r2SCAN+rVV10 with HSE06 band edges run on tetragonal WSi2 (110)/monoclinic BaO2H2 (10-1) interface (remark: this method failed a lab check: a barrier's change between two metals on one substrate) finished: n-type SBH = 2.51 eV, p-type SBH = 3.97 eV
r2SCAN+rVV10 run on Bi(0001) on V-ended VB2(0001) (aluminium diboride structure) finished: work of separation = 1.72 J/m², metal–substrate work of adhesion Wa (not exceeding 2σ_metal) = 0.62 J/m², contact angle (CA) = 0 deg, interface spacing = 2.38 Å
r2SCAN+rVV10 with HSE06 band edges run on orthorhombic SiSe2 (110)/rhombohedral AgScO2 (11-20) stack finished: valence band discontinuity ΔEv (positive if higher in SiSe2) = -1.00 eV, conduction band discontinuity ΔEc (positive if higher in SiSe2) = -1.87 eV
r2SCAN+rVV10 run on cubic LaRu2 (111)/orthorhombic BaPdS2 (110) interface finished: shortest nearest-neighbour distance across the interface = 2.28 Å, interface dipole potential step ΔV = -1.18 eV
r2SCAN+rVV10 run on monoclinic Pt5Se4 (001)/cubic SrTl (110) interface finished: work of separation = 1.66 J/m², shortest nearest-neighbour distance across the interface = 2.79 Å, CPD = 2.19 eV
r2SCAN with HSE06 band edges run on crystalline Ni3V on top of a-HfO2 (remark: a learned potential made the glass; doubtful) finished: p-type SBH = 3.697 eV
r2SCAN run on diamond (100)/ZrRuSi interface finished: interfacial energy = 3.75 J/m²
r2SCAN+rVV10 with HSE06 band edges run on orthorhombic AlGaN2 (100) [wurtzite (11-20)]/orthorhombic SnWO4 (010) stack finished: valence band discontinuity ΔEv (positive if higher in AlGaN2) = 0.23 eV, conduction band discontinuity ΔEc (positive if higher in AlGaN2) = 2.84 eV
r2SCAN+rVV10 run on cubic CdSe (110)/cubic CdS (110) stack (remark: this method missed its lab check) finished: conduction band discontinuity ΔEc (positive if higher in CdSe) = -0.07 eV
r2SCAN run on As dissolved in Pt at 700 K finished: E_seg,min = -1.461 eV, ΔV per solute atom = 1.205 Å^3
r2SCAN+rVV10 run on tetragonal Ga2AsP (100) [zincblende (110)]/cubic ZnS (110) stack (remark: not checked against measurements) finished: valence band discontinuity ΔEv (positive if higher in Ga2AsP) = 1.20 eV, conduction band discontinuity ΔEc (positive if higher in Ga2AsP) = -0.11 eV
r2SCAN run on crystalline MoN on amorphous HfO2 (remark: a learned potential made the glass; this method failed its lab check) finished: effective gate work function φm,eff = 4.069 eV
r2SCAN+rVV10 with HSE06 band edges run on SiC (111)B (F-43m)/hexagonal AlN (0001)A stack (remark: this method missed its lab check) finished: valence band discontinuity ΔEv (positive if higher in SiC) = 1.07 eV, conduction band discontinuity ΔEc (positive if higher in SiC) = -2.35 eV [measured: the interface of AlN with SiC: valence band offset 1.4 eV (in size, (0001) face); the interface of AlN with SiC (4H): conduction band offset 1.7 eV (AlN's edge is the higher)]
r2SCAN with HSE06 band edges run on SiGe (100)/V2B3 interface (remark: this method failed its lab check) finished: n-type SBH = 0.60 eV, p-type SBH = 0.43 eV
r2SCAN with HSE06 band edges run on ScIr on Ge(111) (remark: this method failed its lab check) finished: n-type SBH = 0.27 eV, p-type SBH = 0.39 eV
r2SCAN+rVV10 run on cubic GaSb (110)/rhombohedral GeTe (11-20) interface finished: work of separation = 0.88 J/m², shortest nearest-neighbour distance across the interface = 2.72 Å, interface dipole potential step ΔV = -0.19 eV
r2SCAN+rVV10 run on Pnma Ir2Si(100) on Fd-3m SrPd2(100) finished: work of separation = 2.89 J/m², shortest nearest-neighbour distance across the interface = 2.47 Å, CPD = 0.85 eV
HSE06 with r2SCAN's spin-orbit shift run on 2D heterostructure PtSSe/WSi2N4 finished: calculated energy gap of WSi2N4 = 2.730 eV, calculated energy gap of PtSSe = 2.111 eV
r2SCAN+rVV10 run on tetragonal Ta3B2 (100)/tetragonal Sr2TiO4 (110) interface finished: shortest nearest-neighbour distance across the interface = 1.94 Å, interface dipole potential step ΔV = 1.28 eV
r2SCAN with HSE06 band edges run on Pd3Al on top of a-Al2O3 (remark: a learned potential made the glass; doubtful) finished: p-type SBH = 3.659 eV
r2SCAN run on Sc substituting for Ti at the interface between Ti3SiC2(0001) and 4H-SiC(0001), at a coverage of 3.05 × 10¹⁴ atoms cm⁻² (remark: an idealized interface; this method failed its lab check on Si and Ge) finished: interfacial segregation energy relative to bulk Ti3SiC2 = 0.11 eV, n-type SBH modulation by the interfacial dopant, relative to the undoped contact = 0.14 eV
r2SCAN+rVV10 run on Re (0001) deposited on layered boron nitride-type BN (0001) finished: interface spacing = 2.34 Å
r2SCAN+rVV10 run on cubic ThGe (100)/tetragonal ZrO2 (100) interface (remark: this method failed a lab check: work of separation) finished: work of separation = 1.44 J/m²
r2SCAN+rVV10 run on TiS2/monolayer TiS3 finished: unrelaxed separation energy per unit area = 0.291 J/m², interface distance d = 3.275 Å, contact work function = 5.924 eV, sheet-induced vacuum level shift = -0.337 eV